Calculated properties

Formula & Symmetry & System & Method & Remark & Result & measured \\
\hline
MgO$_{4}$S & Pnma & - & r²SCAN & with most of the surface rearranged & elongation of the Wulff polyhedron 1.17; flatness of the Wulff construction 1.28; Wulff area fraction of the main facet family 51 %; Wulff-shape surface energy Σγ_hkl A$_{hkl}$/ΣA_hkl 0.62 J m⁻²; formation energy E$_{f}$ of 5 nm NPs -2.058 eV/atom; sphericity Ψ of the equilibrium particle shape 0.905 & - \\
Hf$_{5}$K$_{4}$O$_{12}$ & P$\bar{3}$m1 & - & an optimally tuned hybrid (PBE-based) & - & tuned percentage of short-range HF exchange 28.1 %; Wannier spread Ω of the orbital used for tuning 1.17 Å² & - \\
Be$_{2}$CdS$_{3}$ & Fdd2 & - & HSE06 & - & theoretical electronic band gap 3.97 eV & - \\
monoclinic Ga$_{2}$O$_{3}$ & - & Be atom occupying a Ga lattice site & r2SCAN, against HSE06's band edges & - & acceptor level above the VBM 1.60 eV; energy separation between the deepest defect level and the nearest band edge 1.60 eV & - \\
HfMgO$_{3}$ & R3c & - & r²SCAN & - & heat of formation -3.47 eV/atom & - \\
AsC$_{3}$Si$_{28}$ & I$\bar{4}$3m & - & B3LYP & - & volume per atom 18.4 A^3/atom & - \\
NTi$_{36}$ & P$\bar{3}$m1 & without spin polarization & r²SCAN & - & heat of formation -0.10 eV/atom & - \\
KIn5S8 & C2/m & - & r²SCAN & - & volume per atom 24.0 A^3/atom & - \\
C$_{3}$TiZr$_{2}$ & P$\bar{3}$m1 & - & PBEsol & - & heat of formation -0.87 eV/atom & - \\
Bi$_{4}$HfO$_{18}$Si$_{5}$ & Pm & without spin polarization & r2SCANh & - & theoretical electronic band gap 5.03 eV & - \\
(01$\bar{1}$1) Fe$_{2}$Zn surface & P$\bar{3}$m1 & - & r²SCAN & - & r²SCAN ΔE$_{ads}$(O) -0.77 eV; r²SCAN ΔE$_{ads}$(N) -0.32 eV; E$_{ads}$(N) − E$_{ads}$(O) (r2SCAN) 0.448 eV & - \\
(0 0 1) BiNi$_{2}$Sr$_{5}$ surface & I4/mcm & - & the study of adsorption in HSE06 (starting from r2SCAN's structures) & - & HSE06 adsorption energy of H -0.849 eV; energy of adsorption of CO from the Heyd–Scuseria–Ernzerhof (HSE06) functional -1.90 eV; HSE06 adsorption energy of H relative to that of CO 1.06 eV & - \\
Ca$_{2}$GaPd$_{2}$ & Fdd2 & - & r²SCAN & - & magnetization M 0.00 Bohr magnetons per atom & - \\
(1 1 0) CsCl-type HfPd surface & - & - & r²SCAN & - & vacuum work function 3.95 eV & - \\
FePd$_{4}$ & P4/mmm & elements: metals & r²SCAN & - & formation energy of the most stable exchange antisite pair -0.05 eV & - \\
Sc2TeO6 & P321 & - & HSE06 & - & formation energy of the most stable exchange antisite pair 2.63 eV & - \\
CrMn$_{31}$N$_{32}$ & I4/mmm & - & r²SCAN & - & heat of formation -0.59 eV/atom & - \\
Au$_{2}$In$_{2}$NaSr & Pmn2$_{1}$ & neutral Sr vacancy defect, in the strontium-rich limit & r²SCAN & - & formation energy 2.59 eV & - \\
Mg2ZrN2 & P-3m1 & neutral N vacancy & r2SCAN+rVV10 & - & change in net magnetic moment per vacancy 0.00 μB & - \\
Se$_{3}$SrZr & Pnma & - & HSEsol & - & theoretical direct gap E$_{g}$^dir 0.62 eV; mass per unit volume 5.49 g cm⁻³; formation energy ΔE$_{cp}$ relative to the most competing phases 7 meV per atom & - \\
calcite-type CCoO$_{3}$ & - & - & r²SCAN & - & mass per unit volume 4.27 g cm⁻³; formation energy ΔE$_{cp}$ relative to the most competing phases -64 meV per atom; cohesion energy 5.56 eV/atom & density = 4.13 g/cm³ (sphaerocobaltite) \\
AgBaP & P6$_{3}$/mmc & - & r²SCAN & - & incompressibility 56 GPa & - \\
Ge$_{16}$O$_{48}$PdSr$_{15}$ & Imm2 & - & r2SCANh & - & heat of formation -2.35 eV/atom & - \\
F$_{6}$Mn$_{2}$Zn & P4$_{2}$/mnm & - & r2SCAN+U & - & volume per atom 12.6 A^3/atom & - \\
Hg$_{2}$Te$_{3}$Zn & Cc & - & HSE06 & - & theoretical direct gap E$_{g}$^dir 0.59 eV; theoretical band gap including spin-orbit coupling 0.30 eV & - \\
Cu$_{2}$SeSnTe$_{3}$Zn & Cm & - & r2SCAN+rVV10 & - & elongation of the Wulff polyhedron 1.02; flatness of the Wulff construction 1.084; Wulff area fraction of the main facet family 20 %; Wulff-shape surface energy Σγ_hkl A$_{hkl}$/ΣA_hkl 0.50 J m⁻²; formation energy E$_{f}$ of 5 nm NPs -0.185 eV/atom; sphericity Ψ of the equilibrium particle shape 0.95 & - \\
KTlSbF5 & Cmcm & - & r²SCAN & - & volume per atom 18.1 A^3/atom & - \\
C$_{3}$Hf$_{2}$Nb & C2/c & without spin polarization & r²SCAN & - & volume per atom 12.0 A^3/atom & - \\
AgSeY$_{2}$ & Cmcm & - & r2SCAN+rVV10 & - & shear modulus G 34 GPa; elastic modulus 89 GPa & - \\
LuRbS$_{3}$Zn & Cmcm & - & r2SCAN+rVV10 & - & shallow-donor binding energy in the hydrogenic effective-mass approximation 142.77 meV; effective donor Bohr radius a$_{D}$ 5.5 Å; effective static dielectric constant seen by a point charge 9.7 & - \\
(1 0 3) C11b CuHf$_{2}$ surface & - & - & r²SCAN & - & vacuum work function 4.12 eV & - \\
(1 0 0) Fe$_{7}$Ni$_{3}$ surface & P4/mmm & - & r²SCAN & - & surface energy γ 2.53 J m⁻² & - \\